Computed values

v2-sregTM run on Y2NiPdGa in Imm2, on the lattice of Y2NiPdSi (remark: doubtful: the average over energy may be far from the value at the Fermi level itself, and can even change the other way) finished: density of states within about 0.2 eV of the Fermi level = 0.770 states/eV per atom